| Formula | Symmetry | Theory | Cohesive energy missed by the RPA [eV atom⁻¹] |
|---|---|---|---|
| rhombohedral SrBaO2 | R-3m | derived from diffusion Monte Carlo on cohesion (with LDA's fixed nodes) and from the RPA on formation and cohesion (on r2SCAN's orbitals) | 0.20 |
| cubic CaBa2SeO6 | Fm-3m | derived from diffusion Monte Carlo on cohesion (with LDA's fixed nodes) and from the RPA on formation and cohesion (on r2SCAN's orbitals) | 0.20 |
| hexagonal BaAlO4B | P-6 | derived from diffusion Monte Carlo on cohesion (with LDA's fixed nodes) and from the RPA on formation and cohesion (on r2SCAN's orbitals) | 0.25 |
| tetragonal BeNaAsO4 | I-4 | derived from diffusion Monte Carlo on cohesion (with LDA's fixed nodes) and from the RPA on formation and cohesion (on r2SCAN's orbitals) | 0.20 |
| alpha-B6O | - | derived from diffusion Monte Carlo on cohesion (with LDA's fixed nodes) and from the RPA on formation and cohesion (on r2SCAN's orbitals) | 0.38 |
| rock-salt SrS | Fm-3m | derived from diffusion Monte Carlo on cohesion (with LDA's fixed nodes) and from the RPA on formation and cohesion (on r2SCAN's orbitals) | 0.14 |
| SrCaP2 | P-62m | derived from diffusion Monte Carlo on cohesion (with LDA's fixed nodes) and from the RPA on formation and cohesion (on r2SCAN's orbitals) | 0.06 |
| orthorhombic Ba2OI2 | Ibam | derived from diffusion Monte Carlo on cohesion (with LDA's fixed nodes) and from the RPA on formation and cohesion (on r2SCAN's orbitals) | 0.19 |
| monoclinic BaSI | C2/m | derived from diffusion Monte Carlo on cohesion (with LDA's fixed nodes) and from the RPA on formation and cohesion (on r2SCAN's orbitals) | 0.17 |
| alpha-quartz SiO2 | - | derived from diffusion Monte Carlo on cohesion (with LDA's fixed nodes) and from the RPA on formation and cohesion (on r2SCAN's orbitals) | 0.38 |
| monoclinic Ba2O5S | C2/m | derived from diffusion Monte Carlo on cohesion (with LDA's fixed nodes) and from the RPA on formation and cohesion (on r2SCAN's orbitals) | 0.22 |
| diaspore (AlO2H) | Pnma | derived from diffusion Monte Carlo on cohesion (with LDA's fixed nodes) and from the RPA on formation and cohesion (on r2SCAN's orbitals) | 0.27 |